Calculations on RuCo3Ag (R3m, No. 160) with PBEsol yield an E_f of 0.28 eV atom⁻¹.
Calculations on CdPb5S2Se4 (P1, No. 1) with r2SCAN yield an E_f of -0.66 eV atom⁻¹.